Computed values

formula & space group & theory & result \\
\hline
GeScY & I4/mmm, no. 139 & r2SCAN meta-GGA & nearest neighbours (Sc–Ge) 2.90 Å; nearest neighbours (Y–Ge) 3.03 Å \\
AlAu$_3$La$_2$ & Pmm2, no. 25 & r2SCAN meta-GGA & nearest neighbours (Au–Al) 2.57 Å; nearest neighbours (Au–Au) 2.82 Å; nearest neighbours (La–Au) 3.19 Å \\
KNa2AsS4 & I-42m & r²SCAN+rVV10 & nearest neighbours (As–S) 2.17 Å; nearest neighbours (Na–S) 2.73 Å; nearest neighbours (K–S) 3.34 Å \\
Pd$_3$Pt$_3$Zn$_2$ & Pmmm, no. 47 & r2SCAN meta-GGA & nearest neighbours (Pd–Pt) 2.74 Å; nearest neighbours (Pd–Zn) 2.74 Å \\
La$_3$N$_3$O$_4$Ti$_2$ & Immm, no. 71 & r2SCAN meta-GGA & nearest neighbours (Ti–N) 1.93 Å; nearest neighbours (Ti–O) 1.95 Å; nearest neighbours (La–O) 2.36 Å; nearest neighbours (La–N) 2.57 Å \\
C$_3$W$_2$Yb$_2$ & C2/m, no. 12 & r2SCAN meta-GGA & nearest neighbours (W–C) 2.02 Å; nearest neighbours (Yb–C) 2.42 Å \\
F$_{12}$Fr$_2$MgZn$_3$ & R$\bar{3}$m, no. 166 & r2SCAN meta-GGA & nearest neighbours (Zn–F) 1.92 Å; nearest neighbours (Mg–F) 1.98 Å; nearest neighbours (Fr–F) 3.16 Å \\
Fe5Rh6Pt & Cmmm & r2SCAN meta-GGA & nearest neighbours (Fe–Rh) 2.53 Å; nearest neighbours (Rh–Pt) 2.68 Å \\
SrAlB3O6F2 & P21/c & r2SCAN meta-GGA & nearest neighbours (B–O) 1.33 Å; nearest neighbours (Al–F) 1.82 Å; nearest neighbours (Sr–F) 2.44 Å \\
AgSbSn & F$\bar{4}$3m, no. 216 & r²SCAN+rVV10 & nearest neighbours (Ag–Sb) 2.93 Å; nearest neighbours (Ag–Sn) 2.93 Å \\
BaFe2F8 & C2 & r²SCAN+U & nearest neighbours (Fe–F) 1.88 Å; nearest neighbours (Ba–F) 2.67 Å \\
CrSiF$_6$·4H$_2$O & P2$_1$/c, no. 14 & r²SCAN+U+rVV10 & nearest neighbours (H–O) 0.98 Å; nearest neighbours (Si–F) 1.67 Å; nearest neighbours (H–F) 1.69 Å; nearest neighbours (Cr–O) 2.04 Å \\
Al$_6$Ga$_5$ & C2/m, no. 12 & r2SCAN meta-GGA & nearest neighbours (Ga–Al) 2.70 Å \\
C14H19N3 & P21 & r²SCAN+rVV10 & nearest neighbours (C–H) 1.08 Å; nearest neighbours (C–N) 1.32 Å; nearest neighbours (C–C) 1.37 Å \\
CClNaO$_2$ & C2/m, no. 12 & r2SCAN meta-GGA & nearest neighbours (C–O) 1.16 Å; nearest neighbours (Na–O) 2.51 Å; nearest neighbours (Na–Cl) 2.72 Å \\
CeTe$_4$Tl$_4$ & C2/m, no. 12 & r²SCAN+rVV10 & nearest neighbours (Ce–Te) 3.05 Å; nearest neighbours (Tl–Te) 3.17 Å \\
Ag$_2$HfPd$_5$ & I4/mmm, no. 139 & r2SCAN meta-GGA & nearest neighbours (Hf–Pd) 2.77 Å; nearest neighbours (Pd–Pd) 2.77 Å; nearest neighbours (Pd–Ag) 2.82 Å \\
Ge$_2$IrLaPd & P4/nmm, no. 129 & r2SCAN meta-GGA & nearest neighbours (Ir–Ge) 2.43 Å; nearest neighbours (Pd–Ge) 2.56 Å; nearest neighbours (La–Ge) 3.26 Å \\
AlMn$_2$Mo & P4/mmm, no. 123 & r2SCAN meta-GGA & nearest neighbours (Mn–Mo) 2.65 Å; nearest neighbours (Mn–Al) 2.69 Å \\
YNiPdSi2 & I-4m2 & r2SCAN meta-GGA & nearest neighbours (Si–Si) 2.37 Å; nearest neighbours (Ni–Si) 2.38 Å; nearest neighbours (Pd–Si) 2.38 Å; nearest neighbours (Y–Si) 3.09 Å \\
C$_{26}$H$_{16}$N$_4$O$_4$ & P$\bar{1}$, no. 2 & r²SCAN+rVV10 & nearest neighbours (C–H) 1.08 Å; nearest neighbours (C–O) 1.22 Å; nearest neighbours (C–N) 1.33 Å; nearest neighbours (C–C) 1.38 Å \\
KO$_4$Tl$_2$V & Pmn2$_1$, no. 31 & r²SCAN+rVV10 & nearest neighbours (V–O) 1.70 Å; nearest neighbours (Tl–O) 2.41 Å; nearest neighbours (K–O) 2.61 Å \\
La$_3$Ni$_4$Si$_4$ & Immm, no. 71 & r2SCAN meta-GGA & nearest neighbours (Ni–Si) 2.34 Å; nearest neighbours (La–Ni) 3.09 Å \\
AsB$_2$InNb$_4$ & P$\bar{6}$m2, no. 187 & r2SCAN meta-GGA & nearest neighbours (Nb–B) 2.25 Å; nearest neighbours (Nb–As) 2.63 Å; nearest neighbours (Nb–In) 3.04 Å \\